DFT results

- bare W(110), reaction SiH2(NEt2)2 → SiH(NEt2)2* + H* (SiH2(NEt2)2 = bis(diethylamino)silane) at a full inhibitor layer of (dimethylamino)trimethylsilane (bound by SiMe3(NMe2) → SiC5H14N* + ½ H2; 2.0 per nm²), 1.48 nm² cell: r²SCAN+rVV10 (remark: not checked against measurements; the inhibitors move aside, over an unknown barrier; the top may be a constrained point on the way into the layer) ΔE‡ relative to the separated reactants -0.05 eV, shift of the transition-state energy by the inhibitor, inhibited less uninhibited surface, each at its best site 3.90 eV
- a-SiO₂ with an OH site density of 4.1 sites/nm², reaction [C5H13O2Si]* + Mo(CO)6 → [C5H13O2Si]Mo(CO)5* + CO at a full inhibitor layer of trimethoxy(propyl)silane (bound by Si(nPr)(OMe)3 + H* → SiC5H13O2* + CH4O; 2.8 per nm²), less one molecule per cell,, 1.45 nm² of surface per supercell: optB88-vdW//r²SCAN+rVV10 (remark: not checked against measurements; one patch of a glass that a learned potential made; the slab has a lower form) ΔE‡ relative to the separated reactants 0.68 eV, energy barrier with respect to the adsorbed state 1.61 eV, E(adsorbed products) − E(separated reactants) 0.22 eV, overall reaction energy, separated reactants to separated products 0.45 eV
- Hf₂Si₂O₅N₂ (amorphous), reaction Hf-O + H2O → Hf-OH + H-O of one molecule with one Hf-O bond, attack on the Hf of an HfO6 unit at one 2.21 Å bond chosen for a low saddle point, leaving O shared by 3 Hf at 99° and 137° to that bond: rev-vdW-DF2 on r²SCAN+rVV10 geometries (remark: barely checked against measurements; a learned potential made the glass; other bonds change too; probably about 0.2 eV too low, to judge by coupled cluster on molecules; the search is unsure in glasses with a metal; the attacked bond doesn't fully break) transition-state energy relative to the gas-phase molecule and pristine glass -0.84 eV, barrier height from the molecule's lowest-energy configuration adjacent to the bond 0.80 eV
- bare Ru(0001), reaction Ta(NMe2)5 → C10H29N5Ta* + H* (by C-H scission; Ta(NMe2)5 = pentakis(dimethylamido)tantalum) at a full inhibitor layer of aniline (bound by aniline → C6H6N* + ½ H2; 1.9 per nm²), less one molecule per cell,, 1.57 nm² cell: r²SCAN+rVV10 (remark: not checked against measurements) ΔE‡ relative to the separated reactants -0.89 eV, energy barrier with respect to the adsorbed state 0.50 eV, shift of the transition-state energy by the inhibitor, inhibited less uninhibited surface, each at its best site 1.25 eV, E(adsorbed products) − E(separated reactants) -1.92 eV
- AlN(0001), with NH2 on three in four of the top Al atoms and NH3 on the rest, carrying the product of N-H* + RuO4 → N-RuO3(OH)*, reaction RuO3(OH)* + H2 → (RuO3(OH)·H2)* (with its H-H bond parted), 1.00 nm² cell: rev-vdW-DF2//r²SCAN+rVV10 (remark: not checked against measurements; a higher saddle may lie on the way; the polar slab has an unscreened field; the reference surface relaxed to a lower form; the surface rearranged as it relaxed) ΔE‡ relative to the separated reactants 0.49 eV, highest energy barrier from a minimum lying on the path itself 0.51 eV
- bare C54-TiSi2(001), reaction Hf(NEtMe)4 → C12H31HfN4* + H* (by C-H scission, with further changes of bonds; Hf(NEtMe)4 = tetrakis(ethylmethylamido)hafnium), 1.57 nm² cell: r²SCAN+rVV10 (remark: this method missed its lab check on barriers; other bonds change too; the slab has a lower form) ΔE‡ relative to the separated reactants -2.08 eV
- a-Si₃N₄ surface bearing 4.3 NH₂ groups and 4.3 NH groups per nm², reaction [C5H7O2]* + MoCp2H2 → H* + [C5H7O2]MoH(C5H5)2 (MoCp2H2 = bis(cyclopentadienyl)dihydridomolybdenum) at a full inhibitor layer of acetylacetone (enol) (bound by Hacac + NH2* → C5H7O2* + NH3; 3.4 per nm²), 1.16 nm² of surface per supercell: rev-vdW-DF2//r²SCAN+rVV10 (remark: not checked against measurements; a structure isn't fully relaxed; from a constrained structure, not a true saddle; its edge-sharing tetrahedra may be unusually reactive; one patch of a glass that a learned potential made; the slab has a lower form) ΔE‡ relative to the separated reactants 5.73 eV, energy barrier with respect to the adsorbed state 6.34 eV
- Cu₂O(100) with a bridging OH density of 5.6 nm⁻², as a model of the native oxide on Cu, reaction [C5H7O2]* + Ru(EtCp)2 → EtCp* + [C5H7O2]Ru(EtCp)* (Ru(EtCp)2 = bis(ethylcyclopentadienyl)ruthenium) at a full inhibitor layer of acetylacetone (enol) (bound by Hacac + OH* → C5H7O2* + H2O; 2.8 per nm²), 1.43 nm² of surface per supercell: r²SCAN+rVV10 (remark: not checked against measurements; from a constrained structure, not a true saddle; the constraint may raise the top) ΔE‡ relative to the separated reactants 2.73 eV, energy barrier with respect to the adsorbed state 3.38 eV
- bare Cu(111) slab, reaction [CH3O3S]* + HfCp(NMe2)3 → NMe2* + [CH3O3S]Hf(C5H5)(NMe2)2 (HfCp(NMe2)3 = (cyclopentadienyl)tris(dimethylamido)hafnium) at a full inhibitor layer of methanesulfonic acid (bound by MeSO3H → CH3SO3* + ½ H2; 5.4 per nm²), 1.48 nm² of surface per supercell: rev-vdW-DF2//r²SCAN+rVV10 (remark: not checked against measurements; a surface atom is drawn up, over an unknown barrier; an inhibitor lifts off the surface, over an unknown barrier; from a constrained structure, not a true saddle; the reference layer relaxed to a lower form) ΔE‡ relative to the separated reactants 1.27 eV, energy barrier with respect to the adsorbed state 1.90 eV
- amorphous Al2O3 with 7.2 OH per nm², reaction O-H* + AlMe3 → O-AlMe2* + CH4 (AlMe3 = trimethylaluminium) at a full inhibitor layer of bis(dimethylamino)dimethylsilane (bound by SiMe2(NMe2)2 + H* → SiC4H12N* + C2H7N; 1.8 per nm²), less one molecule per cell,, 1.11 nm² cell: HSE06-D3(BJ)//r²SCAN+rVV10 (remark: not checked against measurements; one patch of a glass that a learned potential made; the slab has a lower form) ΔE‡ relative to the separated reactants -1.01 eV, energy barrier with respect to the adsorbed state 0.83 eV, shift of the transition-state energy by the inhibitor, inhibited less uninhibited surface, each at its best site 0.43 eV, E(adsorbed products) − E(separated reactants) -3.06 eV, overall reaction energy, separated reactants to separated products -2.77 eV
- a-Ta₂O₅ with an OH site density of 4.7 sites/nm², reaction O-[C5H13O2Si]* + Ru(EtCp)2 → O-Ru(EtCp)* + [C5H13O2Si]EtCp (Ru(EtCp)2 = bis(ethylcyclopentadienyl)ruthenium) at a full inhibitor layer of trimethoxy(propyl)silane (bound by Si(nPr)(OMe)3 + H* → SiC5H13O2* + CH4O; 1.6 per nm²), less one molecule per cell,, 1.27 nm² of surface per supercell: ωB97M-V//r²SCAN+rVV10 (remark: not checked against measurements; from a constrained structure, not a true saddle; one patch of a glass that a learned potential made; the slab has a lower form) ΔE‡ relative to the separated reactants 4.53 eV, energy barrier with respect to the adsorbed state 5.74 eV
- hydroxylated m-ZrO₂(-111) with 4.5 bridging OH/nm², reaction [C4H10O3P]H* + Hf(NMe2)4 → [C4H10O3P]Hf(NMe2)3* + HNMe2 (Hf(NMe2)4 = tetrakis(dimethylamido)hafnium) at a full inhibitor layer of butylphosphonic acid (bound by BuPO3H2 + OH* → PC4H10O3* + H2O; 4.5 per nm²), less one molecule per cell,, 1.33 nm² of surface per supercell: HSE06-D3(BJ)//r²SCAN+rVV10 (remark: not checked against measurements; the reference layer relaxed to a lower form; the top may be a constrained point on the way into the layer) ΔE‡ relative to the separated reactants -0.72 eV
- bare Mo(110) slab, reaction Mo(NtBu)2(NMe2)2 → Mo(NtBu)(NMe2)2* + NtBu* (Mo(NtBu)2(NMe2)2 = bis(tert-butylimido)bis(dimethylamido)molybdenum) at a full inhibitor layer of acetylacetone (enol) (bound by Hacac → C5H7O2* + ½ H2; 3.3 per nm²), less one molecule per cell,, 1.54 nm² of surface per supercell: rev-vdW-DF2//r²SCAN+rVV10 (remark: not checked against measurements; from a constrained structure, not a true saddle; its electronic state is in doubt) ΔE‡ relative to the separated reactants 4.08 eV, energy barrier with respect to the adsorbed state 4.86 eV, shift of the transition-state energy by the inhibitor, inhibited less uninhibited surface, each at its best site 8.28 eV
- bare TiN(100) surface, reaction MoOCl4 → MoOCl3* + Cl*, 1.16 nm² of surface per supercell: rev-vdW-DF2//r²SCAN+rVV10 (remark: r2SCAN+rVV10 missed its lab check on barriers; other bonds change too) ΔE‡ relative to the separated reactants -4.47 eV
- a-HfO₂ with an OH site density of 6.7 sites/nm², reaction O-H* + HfCp2Me2 → O-Hf(C5H5)2Me* + CH4 (HfCp2Me2 = bis(cyclopentadienyl)dimethylhafnium) at a full inhibitor layer of aniline (bound by aniline + OH* → C6H6N* + H2O; 4.2 per nm²), less one molecule per cell,, 1.19 nm² of surface per supercell: rev-vdW-DF2//r²SCAN+rVV10 (remark: not checked against measurements; one patch of a glass that a learned potential made) ΔE‡ relative to the separated reactants 1.41 eV, energy barrier with respect to the adsorbed state 2.08 eV, shift of the transition-state energy by the inhibitor, inhibited less uninhibited surface, each at its best site 1.68 eV
- Si(100)-(2×1) with two H per dimer, one on each dimer atom, reaction MoOF4 → MoOF3* + F* (opening one of the surface's Si-Si bonds), 1.18 nm² of surface per supercell: optB88-vdW//r²SCAN+rVV10 (remark: r2SCAN+rVV10 missed its lab check on barriers; a lower path may exist; a spin crossing wasn't calculated; a structure isn't fully relaxed) ΔE‡ relative to the separated reactants 0.67 eV
- (0001) surface of wurtzite CoO bearing 5.7 bridging OH groups per square nanometre, representing cobalt native oxide, reaction [C5H7O2]* + Hf(NMe2)4 → NMe2* + [C5H7O2]Hf(NMe2)3* (Hf(NMe2)4 = tetrakis(dimethylamido)hafnium) at a full inhibitor layer of acetylacetone (enol) (bound by Hacac + OH* → C5H7O2* + H2O; 2.8 per nm²), 1.40 nm² of surface per supercell: HSE06-D3(BJ)//r²SCAN+rVV10 (remark: not checked against measurements; a higher saddle may lie on the way; an unconfirmed saddle; other bonds change too) ΔE‡ relative to the separated reactants 2.68 eV, energy barrier with respect to the adsorbed state 3.39 eV
- a-SiCN:H with 39 at.% H (modeled as Si₃₆N₂₂C₂₈H₅₄), reaction Si-CH3 + NH3 → Si-NH2 + CH4 of one molecule with one Si-CH3 bond, for one representative 1.87 Å Si–C bond, attacked Si coordinated by 1 N and 3 C, leaving C by 3 H and 1 Si, at 105°, 113° and 116° to the breaking bond: r²SCAN+rVV10 (remark: barely checked against measurements; the glass is a bond-switching model; probably about 0.2 eV too low, to judge by coupled cluster on molecules) transition-state energy relative to the gas-phase molecule and pristine glass 2.23 eV, barrier height from the molecule's lowest-energy configuration adjacent to the bond 0.86 eV
- a-TiO₂ with an OH site density of 4.1 sites/nm², reaction O-H* + Ru(tmm)(CO)3 → O-Ru(CO)3(tmm·H)* (Ru(tmm)(CO)3 = tricarbonyl(trimethylenemethane)ruthenium) at a full inhibitor layer of pyridine (bound by pyridine + H* → C5H6N*; 1.4 per nm²), 1.46 nm² of surface per supercell: rev-vdW-DF2//r²SCAN+rVV10 (remark: not checked against measurements; a higher saddle may lie on the way; an unconfirmed saddle; one patch of a glass that a learned potential made; the reference layer relaxed to a lower form) ΔE‡ relative to the separated reactants 0.42 eV, energy barrier with respect to the adsorbed state 1.03 eV, shift of the transition-state energy by the inhibitor, inhibited less uninhibited surface, each at its best site 0.07 eV